Simulation summary

| crystal | symmetry | case | theory | density of states within about 0.2 eV of the Fermi energy [states/eV per atom] |
|---|---|---|---|---|
| cubic niobium-tin (Nb3Sn) | #223 | at the lattice parameters of Mo3Sn | HSE12 | 1.041 |